Q: What does transition-state theory on optB88-vdW//r2SCAN+rVV10 give for the reaction Mo(NtBu)2(NMe2)2 → Mo(NtBu)2(NMe2)* + NMe2* (Mo(NtBu)2(NMe2)2 = bis(tert-butylimido)bis(dimethylamido)molybdenum) at a full inhibitor layer of aniline (bound by aniline → C6H6N* + ½ H2; 2.7 per nm²), less one molecule per cell, on pristine W(110) (1.48 nm² cell, gas at 10 Pa) (remark: not checked against measurements; an unconfirmed saddle; with estimated vibrations)?
A: The log10 k_fwd (k_fwd in s⁻¹, adsorbed reactant) at 250 °C is -1.0.

Task: estimate the transition-state theory on rev-vdW-DF2//r2SCAN+rVV10 result for the reaction N-H* + HfCp(NMe2)3 → N-Hf(C5H5)(NMe2)2* + HNMe2 (HfCp(NMe2)3 = (cyclopentadienyl)tris(dimethylamido)hafnium) at a full inhibitor layer of octylphosphonic acid (bound by OctPO3H2 + NH2* → PC8H18O3* + NH3; 4.3 per nm²) on amorphous Si3N4 with 4.3 NH2 and 4.3 NH per nm² (1.16 nm² cell, gas at 10 Pa) (remark: not checked against measurements; from a constrained structure, not a true saddle; its edge-sharing tetrahedra may be unusually reactive; one patch of a glass that a learned potential made; other bonds change too; the final products' energy is unknown; the slab has a lower form; with estimated vibrations).
Answer: log10 of the site-normalised net rate (s⁻¹) at 150 °C, parallel reactions not considered -174.8, log10 of the site-normalised net rate (s⁻¹) at 250 °C, parallel reactions not considered -142.2 and log10 of the site-normalised net rate (s⁻¹) at 350 °C, parallel reactions not considered -120.1

Q: What does transition-state theory on r2SCAN+rVV10 give for the reaction Mo(CO)6 → MoC6O6(NH2)* (in which the surface's Si-N bond parts, with what it took from the surface in brackets) on NH2-terminated α-cristobalite SiO2(101) (4.9 NH2/nm²) (1.63 nm² cell, gas at 10 Pa) (remark: this method missed its lab check on sticking probabilities; the slab has a lower form; the surface is metastable, as it has a lower form; with estimated vibrations)?
A: The log10 of the pre-exponential factor for the reaction from the adsorbed state in s⁻¹ at 250 °C is 12.7 and the log10 k_fwd (k_fwd in s⁻¹, adsorbed reactant) at 250 °C is -1.9.

Task: estimate the transition-state theory on optB88-vdW//r2SCAN+rVV10 result for the reaction Ru(EtCp)2 → Ru(EtCp)* + EtCp* (Ru(EtCp)2 = bis(ethylcyclopentadienyl)ruthenium) at a full inhibitor layer of 1,2,4-triazole (bound by triazole → C2H2N3* + ½ H2; 5.4 per nm²), less one molecule per cell, on pristine Cu(111) (1.48 nm² cell, gas at 10 Pa) (remark: not checked against measurements; a lower path may exist; a product has no bond to the surface, and might desorb; from a constrained structure, not a true saddle; the inhibitors move aside, over an unknown barrier; the product can fall back, so it assumes a further step that takes 1 s; with estimated vibrations).
Answer: log10 of the site-normalised net rate (s⁻¹) at 150 °C, parallel reactions not considered -24.8, log10 of the site-normalised net rate (s⁻¹) at 250 °C, parallel reactions not considered -22.5 and log10 of the site-normalised net rate (s⁻¹) at 350 °C, parallel reactions not considered -20.9

Task: estimate the ωB97M-V//r2SCAN+rVV10 result for the reaction Ru(tmm)(CO)3 → Ru(tmm)(CO)2* + CO (Ru(tmm)(CO)3 = tricarbonyl(trimethylenemethane)ruthenium) on NH2/H-terminated Si(100)-(2×1) (one of each per dimer, all NH2 on the same side of the dimer row) (1.18 nm² cell) (remark: r2SCAN+rVV10 missed its lab check on barriers).
Answer: barrier height measured from the adsorbed state 1.66 eV and apparent barrier (transition state vs. separated reactants) 1.13 eV

Task: estimate the transition-state theory on rev-vdW-DF2//r2SCAN+rVV10 result for the reaction Mo(cht)(CO)3 → Mo(cht)(CO)2* + CO* (Mo(cht)(CO)3 = tricarbonyl(cycloheptatriene)molybdenum) at a full inhibitor layer of bis(dimethylamino)dimethylsilane (bound by SiMe2(NMe2)2 → SiC6H17N2* + ½ H2; 2.0 per nm²) on pristine Mo(110) (1.54 nm² cell, gas at 10 Pa) (remark: not checked against measurements; from a constrained structure, not a true saddle; the inhibitors move aside, over an unknown barrier; the rate leaves out the wait in a deeper state, so may be far too fast; the top may be a constrained point on the way into the layer; with estimated vibrations).
Answer: log10 k_fwd (k_fwd in s⁻¹, adsorbed reactant) at 250 °C 0.5

Task: estimate the optB88-vdW//r2SCAN+rVV10 result for H2 adsorbed on a full inhibitor layer of acetic acid (bound by AcOH → C2H3O2* + ½ H2; 5.6 per nm²) on bare TiN(100) (1.78 nm² cell) (remark: r2SCAN+rVV10 missed its lab check on layers' densities and losses).
Answer: ΔE_ads for the molecularly adsorbed state (negative = stable) -0.13 eV

Q: What does rev-vdW-DF2//r2SCAN+rVV10 give for the reaction MoO2(acac)2 → MoO(acac)2* + O* (MoO2(acac)2 = bis(acetylacetonato)dioxomolybdenum) on pristine Ru(0001) (1.57 nm² cell) (remark: r2SCAN+rVV10 missed its lab check on barriers; an unconfirmed saddle)?
A: The apparent barrier (transition state vs. separated reactants) is -3.04 eV.

Q: What does rev-vdW-DF2//r2SCAN+rVV10 give for trimethylindium adsorbed on a full inhibitor layer of butanethiol (bound by BuSH + OH* → C4H9S* + H2O; 3.3 per nm²), less one molecule per cell, on amorphous HfO2 with 6.7 OH per nm² (1.19 nm² cell) (remark: not checked against measurements; one patch of a glass that a learned potential made)?
A: The ΔE_ads for the molecularly adsorbed state (negative = stable) is -0.86 eV.

Q: What does optB88-vdW//r2SCAN+rVV10 give for the reaction N-H* + MoO2Cl2 → N-MoOCl2(OH)* on θ-TaN(0001) terminated by a full layer of NH at the next N sites (0.89 nm² cell) (remark: r2SCAN+rVV10 missed its lab check on barriers; its electronic state is in doubt)?
A: The apparent barrier (transition state vs. separated reactants) is 0.23 eV.

Q: What does transition-state theory on HSE06-D3(BJ)//r2SCAN+rVV10 give for the reaction [C6H5FN]* + MoCl5 → Cl* + [C6H5FN]MoCl4 at a full inhibitor layer of FC6H4NH2 (bound by FC6H4NH2 + OH* → C6H5NF* + H2O; 3.6 per nm²) on amorphous Al2O3 with 7.2 OH per nm² (1.11 nm² cell, gas at 10 Pa) (remark: not checked against measurements; from a constrained structure, not a true saddle; in the adsorbed product the ligand only bridges to the surface; one patch of a glass that a learned potential made; the constraint may raise the top; the slab has a lower form; with estimated vibrations)?
A: The log10(k_−1/s⁻¹) for the reverse step at 400 °C is 12.7.